Calculated properties

r2SCAN+rVV10 predicts that P-3m1 Ta2C (10-10) on top of Fm-3m HoTe (100) has a work of separation of 2.86 J m-2, a minimum distance across the interface d_min of 2.25 Å and an interfacial contact potential of 1.97 eV.